Computed values

formula, system, method, remark, result
H-terminated Si(100)-(2×1) (one H per dimer atom), "etch step (*Si)2(*SiH)SiF + HF(g) → (*Si)2SiF2 + *SiH2 (HF breaking the Si-Si dimer bond; doped with As; As in place of a subsurface Si, two bonds from the site), A_cell = 1.18 nm²", transition-state theory on r2SCAN+rVV10, "this method missed its lab check on barriers; a state is metallic, and so sensitive to the k-mesh; for very heavy doping, and the dopant's effect is uncertain by about 0.1 eV", "log10 reaction rate (s⁻¹ per free site, from gas, 1 Torr, 25 °C) -14.7; log10 reaction rate (s⁻¹ per free site, from gas, 1 Torr, 250 °C) -7.0; log10 reaction rate (s⁻¹ per free site, from gas, 1 Torr, 600 °C) -2.8; log10 k (k in s⁻¹, reaction from the adsorbed state, 25 °C) -11.3; log10 k (k in s⁻¹, reaction from the adsorbed state, 250 °C) -1.2; log10 k (k in s⁻¹, reaction from the adsorbed state, 600 °C) 4.2"
SiO2(101) surface in the α-cristobalite phase with a silanol number of 4.9 OH/nm² (single silanols), "etch step (*O)2TiF2 + HF(g) → (*O)TiF3 + *OH (HF breaking the Ti-O back bond; once the site has reacted with 1 HF; Ti in place of the reacting Si atom; the site also has a dative bond to *OH), A_cell = 1.63 nm²", transition-state theory on RPBE//r2SCAN+rVV10, r2SCAN+rVV10 missed its lab check on barriers, "log10 reaction rate (s⁻¹ per free site, from gas, 1 Torr, 250 °C) -0.5; log10 reaction rate (s⁻¹ per free site, from gas, 1 Torr, 600 °C) 0.7; log10 k (k in s⁻¹, reaction from the adsorbed state, 25 °C) 2.0; log10 k (k in s⁻¹, reaction from the adsorbed state, 250 °C) 6.5; log10 k (k in s⁻¹, reaction from the adsorbed state, 600 °C) 9.0"